Crystal  Symmetry  Case  Functional  Remark  Result
theta-aluminum(III) oxide  -  (H_i–V_Al) defect complex, charge 0, spin 1, on the Al site with 4 O at a mean 1.77 Å, about C1 symmetry, nucleus: Al with 6 O at 1.81 to 1.97 Å, part of the defect, 3.53 Å from the atom with the most spin  r2SCAN on HSE06 geometries  the isotropic part lacks core polarization  ²⁷Al isotropic hyperfine coupling constant -10.7 MHz; ²⁷Al anisotropic hyperfine constant b (A∥ = a + 2b) 0.31 MHz
4H-carborundum  P6_3mc  (V_C–Sc_Si) defect complex, 4H polytype, charge 0, spin 1/2, on the hexagonal site of C and the quasi-cubic site of Si, about Cs symmetry, nucleus: Si with 3 C at 1.85 to 1.90 Å, 3.23 Å from the atom with the most spin, mean of 2 alike  PBEsol on HSE06 geometries  -  local spin population from Voronoi analysis 0.077 electrons
densified SiO2 glass  -  reaction Si-O + NH3 → Si-NH2 + H-O of one molecule with one Si-O bond, representative scissile bond of 1.62 Å, attacked Si center 4-fold coordinated by O, departing O 2-fold by Si with a bond angle of 137°  rev-vdW-DF2 on r2SCAN+rVV10 geometries  barely checked against measurements; the glass is a bond-switching model; other bonds change too; probably about 0.2 eV too low, to judge by coupled cluster on molecules; includes the molecule's move from another atom, where it may react more easily; the attacked bond doesn't fully break  E_TS − E(lowest state of the molecule beside the bond) 2.25 eV
MgO  Fm-3m  Rh on Mg's site, charge 0, spin 1/2, about D4h symmetry, nucleus: Mg with 6 O at 2.09 to 2.13 Å, 2.98 Å from the atom with the most spin, mean of 8 alike  PBEsol on HSE06 geometries  -  ²⁵Mg quadrupolar coupling constant C_Q 1.67 MHz; local spin population from Voronoi analysis -0.001 electrons
bare monoclinic HfO2(001)  -  Ru atom (bonded to 4 O, and to O of the surface) of intact adsorbed RuO4, coverage 0.95 per nm²  r2SCAN+rVV10  the surface is metastable, as it has a lower form; a bond of the surface opens  distance from Ru to its nearest bonded O neighbour 1.64 angstrom; d_max(Ru–O) 1.94 angstrom; bond length between adsorbate Ru and surface O 1.92 angstrom; z − z(top heavy atom of the adsorbate-free surface) 1.0 angstrom
the reaction CH3OH* → CH3* + OH* on Ru(0001) precovered with 1.3 (Cp) per nm²  -  1.59 nm² cell  rev-vdW-DF2  a structure isn't fully relaxed; a lower path, on which other bonds change too, may exist  length of the breaking C-O bond in the transition state 2.41 angstrom; ν‡ (magnitude of the imaginary frequency, fixed slab) 298 1/cm; total net Bader charge of the adsorbed species in the TS geometry -0.46 e; ZPE correction to E_a,fwd -0.20 eV
ZrC  Fm-3m  interstitial Nb  DFT-r2SCAN  -  Nb Bader charge 1.22 e; local magnetic moment on Nb 0 Bohr magnetons; V_rel 27.4 Å^3; minimum Nb-C distance 2.03 angstrom; minimum Nb-Zr distance 2.49 angstrom
reaction cyclo[C(CH3)CH2CH2CH2CH]* → cyclo[C(CH3)CH2CH2CHCH]* + H* on Si-terminated HfSi(210) (axes b < c < a)  -  -  optB88-vdW//rev-vdW-DF2  not checked against measurements  ΔE_r (each adsorbed species calculated separately) 0.51 eV
Ge(100) 2×1 with both atoms of every dimer bearing one H, and F in place of 3.1 H per nm²  -  lateral cell area of 1.28 nm²  HSE06//r2SCAN+rVV10  r2SCAN+rVV10 missed its lab check on level shifts  vacuum level shift relative to the unmodified surface, referenced to the electrostatic potential deep in the slab 1.25 eV
clean (111) surface of rhodium  -  band of the antisymmetric Co-C stretch of CH bonded to two C and Co (2 modes per cell) at the reacting site after the step CoCp(CO)2 → Co(C5H5)(CO)* + CO*, lateral cell size 1.0 nm²  rev-vdW-DF2  the product may have lower forms  mean bond distance of the stretching bonds 2.080 angstrom
β-Ga2O3 (C2/m) with 5.56% Se occupancy of the O sublattice (N_Se = 3.2×10²¹ cm⁻³)  -  periodic neutral dopants, site beside 3 Ga (1 of them tetrahedral), r2SCAN lattice of the undoped material, SOC not included  HSE06 on r2SCAN geometries  not checked against measurements; the valence band edge is ill-defined  computed first moment of the Se p gap-state energy referenced to the VBM 0.81 eV; computed low-energy edge of the Se p gap level, E − E_V 0.03 eV; computed top of the selenium p in-gap level with respect to the valence-band top 1.23 eV; fractional occupation of the Se p impurity level within the gap 100 %; fraction of the Se p level in the band gap residing on Se 38 %
clean (111) surface of aluminum  -  band of the umbrella of CH3 bonded to Si (2 modes per cell) at the reacting site after the step SiMe3* → SiMe2* + Me* (earlier: SiMe3(NMe2) dissociates at its bond to NMe2), lateral cell size 1.1 nm²  r2SCAN+rVV10  such values missed their lab check in r2SCAN+rVV10; the product may have lower forms  minimum harmonic wavenumber among the band's modes 1228 1/cm; upper end of the band's harmonic frequency range 1243 1/cm